| crystal | system | method | remark | result |
|---|---|---|---|---|
| reaction Al(Me-amd)(CH3)2* → Al(CH3)2* + Me-amd* on Ru(0001) | Me-amd: N,N'-dimethylacetamidinate | harmonic transition-state theory on optB88-vdW//rev-vdW-DF2 | the same calculation in rev-vdW-DF2 missed its lab check on barriers | log10 of the backward rate constant in site⁻¹ s⁻¹ at 300 °C and unit coverages 9.5; log₁₀ of the surface reaction probability per collision from the gas phase at 300 °C 0.0 |
| N$_{2}$H$_{4}$(ads) → 2 NH$_{2}$(ads) on Mo(110) with 8.9 preadsorbed Cl atoms per nm² | 1.12 nm² cell | harmonic transition-state theory on RPBE//rev-vdW-DF2 | the layer rearranges into a higher form than its reference, and a lower one may exist | log10 of the backward rate constant in site⁻¹ s⁻¹ at 300 °C and unit coverages -8.1 |
| SiH$_{3}$SiH(ads) → SiH$_{3}$(ads) + SiH(ads) on hexagonal MoSi$_{2}$(10$\bar{1}$1) (Si termination) | - | harmonic transition-state theory on r2SCAN+rVV10//rev-vdW-DF2 | the same calculation in rev-vdW-DF2 missed its lab check on barriers; an earlier saddle may be higher | log10 of the backward rate constant in site⁻¹ s⁻¹ at 300 °C and unit coverages 3.1 |